AM05 gives Ga1 Ti2 Zn1 (P4/mmm, no. 123) (+3.6% (001) biaxial strain) a density of electronic states g(E) within roughly 0.2 eV on either side of the Fermi level of 0.868 states/eV per atom, a mean Fermi speed of 2.489 10⁵ m/s, a strain energy Es of 12.51 meV per atom and a mean in-plane stress (negative in compression) of 3.759 GPa.
DFT (PBEsol) gives Ce2 Cl5 S2 (Cmmm, no. 65) a magnetic moment of 0.10 μB per atom.